Calculations on monoclinic zirconia(010) (film thickness 7.9 Å) with r2SCAN yield an EA of 1.29 eV. Experimentally, ZrO2 (phase not stated) has an electron affinity of 2.5 eV.
With r2SCAN, we obtain for Ca2GeO4 (calcium orthogermanate) in P21/c (remark: doubtful: it includes the strain energy of another functional's geometry) a formation energy of -2.77 eV atom⁻¹.
With PBEsol+D3(BJ), we obtain for a sheet of Tl2O in R-3m (4 layers) an EA of 3.81 eV.
With PBEsol, we obtain for ordered Zr0.5Ti0.5O2(001) in P2/c (film thickness 5.1 Å) a surface energy σ of 1.10 J/m².
With PET-MAD-S 1.6 (machine-learned potential), we obtain for α-aluminum hydride(11-20) (film thickness 6.7 Å) a surface energy σ of 0.68 J/m².
Calculations on Nb3V3As2 in R32 with PBE (remark: doubtful: it includes the strain energy of another functional's geometry) yield a formation energy of -0.35 eV atom⁻¹.
With PBEsol, we obtain for tin substituting for indium (next to 3 As and 1 Sb) in CuPt-ordered InAs0.5Sb0.5 (substitution level 1/14) a substitutional energy of 0.65 eV.
With r2SCAN, we obtain for phosphorus substituting for oxygen (next to 1 Cd and 3 Zn) in ordered Cd0.5Zn0.5O in R3m (with 7.14% phosphorus) (remark: doubtful) a total magnetic moment per cell of 1 Bohr magnetons.
Calculations on Ge6Si17P in Cm with PBE yield a unit cell dimension a of 13.57 Å, a lattice parameter b of 7.840 Å and a c of 11.69 Å.
Calculations on Ge3Si7 in C2 with HSE06@PBE yield a calculated widest DOS gap near the Fermi level EF of 1.104 eV and a calculated occupied-unoccupied gap of 1.104 eV. In experiments on Si0.70Ge0.30 (alloy, amorphous), the optical gap is 1.5 eV (film, hydrogenated amorphous alloy).
Calculations on GeSi2N4 in P21/m with PBE yield a unit cell dimension a of 7.793 Å, a lattice parameter b of 2.985 Å and a c of 7.824 Å.
With PBE, we obtain for a neutral niobium vacancy in Nb2CSn MAX phase (supercell size: 32 atoms, reference: pure elements) (remark: doubtful: it includes the strain energy of another functional's geometry) a defect formation energy of 2.37 eV.